amorphous indium-gallium oxide (2:1 In:Ga), O atom (bonded to 2 In and 1 Ga; 2.24 Å from the defect) at interstitial H (charge +1; as a hydroxyl; nearest metals In at 2.6 Å, In at 2.6 Å, In at 2.9 Å, In at 3.2 Å and Ga at 3.4 Å) | HSE06 on r2SCAN geometries (remark: such values missed their lab check; a learned potential made the glass) | ¹⁷O QCC (C_Q) 4.54 MHz